First-principles data

Within PBE+D3(BJ), Hf1 Mo1 S4 (P-6m2, no. 187) (remark: doubtful) is found to have a density of states within about 0.2 eV of the Fermi level of 0.139 states/eV per atom.
YSi2 (P6/mmm) was studied in PBEsol, where its lowest optical phonon at the zone centre (negative if imaginary) equals 137.3 cm⁻¹.
Within PET-OMat-S (machine-learned potential), ordered CdSe0.5Te0.5 (R3m, no. 160) is found to have a bulk modulus of 39 GPa.
C3 Ge3 Sn2 (P3m1, no. 156) (uniaxial strain ε = +3.6% along [0001]) was studied in LDA, where its density of states within about 0.2 eV of the Fermi level equals 0.324 states/eV per atom.